{"formula": "Rb₂SnCl₄I₂", "sg": "I4/mmm", "xc": "HSE06", "calculated energy gap [eV]": 2.37}
{"formula": "Hf₂Zr₂Se₇Te", "sg": "Pm", "case": "+1.5% uniaxial strain along [100]", "xc": "BEEF-vdW", "volume per atom [Å3/atom]": 28.7}
{"formula": "Hf4Pt2In5", "sg": "P2/m", "xc": "vdW-DF2", "remark": "doubtful: it includes the strain energy of another functional's geometry", "heat of formation [eV per atom]": -0.20}
{"formula": "Rh₂CoSi (rhodium cobalt silicide)", "sg": "I4/mmm", "xc": "PBEsol", "heat of formation [eV per atom]": -0.44}